aniline adsorbed on Ge(111), with one Cl on each top Ge atom, coverage 0.80 per nm², intact by r2SCAN+rVV10 → minimum non-bonding separation of adsorbate C from surface Cl 3.26 Å
CO₂ adsorbate on Si(111) with a complete Si–Cl termination layer, coverage 0.87 per nm², intact by r2SCAN+rVV10 → minimum non-bonding separation of adsorbate C from surface Cl 3.33 Å, largest C-O bond length change, adsorbed minus free molecule 0.001 Å